{"formula": "rhombohedral Bi2Se3(0001) grown on orthorhombic InS(100)", "xc": "r²SCAN+rVV10", "work of separation [J/m²]": 0.126, "shortest distance across [Å]": 3.38, "interface dipole [eV]": 0.0367}
{"formula": "hexagonal InGaO3(10-12)/cubic CaO(100)", "xc": "r²SCAN+rVV10 with HSE06 band edges", "valence offset (film less substrate) [eV]": -1.00, "conduction offset (film less substrate) [eV]": -3.01}
{"formula": "vertical PtTeSe/ZrSeS heterostructure of monolayers", "xc": "HSE06 with r²SCAN's spin-orbit shift", "theoretical lower sheet's gap [eV]": 1.38, "theoretical upper sheet's gap [eV]": 1.13}
{"formula": "monoclinic HfTi4N4", "sg": "C2/m", "xc": "r²SCAN", "density [g/cm³]": 7.11, "energy above competing phases [meV/atom]": 53, "cohesive energy [eV/atom]": 6.68, "states at Fermi level [per eV per atom]": 0.57}
{"formula": "Pd3Ca in contact with amorphous HfO2", "xc": "r²SCAN", "remark": "a learned potential made the glass", "work function of the parted electrode [eV]": 2.93, "unrelaxed work of separation [J/m²]": 2.33}
{"formula": "Fm-3m PtSn2(111) on Imm2 Cu2GeTe3(101)", "xc": "r²SCAN+rVV10", "work of separation [J/m²]": 0.942, "shortest distance across [Å]": 2.50, "contact potential [eV]": -0.312}
{"formula": "cubic RuSe2(100) grown on orthorhombic FeSe2(101)", "xc": "r²SCAN+rVV10", "work of separation [J/m²]": 1.58, "shortest distance across [Å]": 2.41, "interface dipole [eV]": -0.0909}
{"formula": "RbSO2F", "sg": "P21/m", "xc": "an optimally tuned hybrid (PBE-based)", "tuned share of exact exchange at short range [%]": 38.4, "spread of the Wannier function that it's tuned on [Å²]": 1.99}
{"formula": "monoclinic Ga2Si2O7", "sg": "C2/m", "xc": "r²SCAN", "density [g/cm³]": 4.47, "energy above competing phases [meV/atom]": 60, "cohesive energy [eV/atom]": 5.71}
{"formula": "chalcopyrite CuAlTe2(110) grown on cubic C(110)", "xc": "r²SCAN+rVV10", "shortest distance across [Å]": 2.00}
{"formula": "C2/m CuAl(10-1) on R-3m RbHoO2(10-14)", "xc": "r²SCAN+rVV10", "shortest distance across [Å]": 1.82, "interface dipole [eV]": 3.76}
{"formula": "tetragonal Mo5Ge3(101) grown on hexagonal Tm(0001)", "xc": "r²SCAN+rVV10", "work of separation [J/m²]": 3.46, "shortest distance across [Å]": 2.74, "contact potential [eV]": 1.05}